Calculated properties

Compound; Method; Result
AgGaS2(110)/Si(110) junction; r2SCAN+rVV10; "work of separation 1.65 J/m²; shortest distance across 2.17 Å; interface dipole -0.191 eV"
Th(111)/TiC(100) junction; r2SCAN+rVV10; "work of separation 2.78 J/m²; shortest distance across 2.50 Å; contact potential -1.04 eV"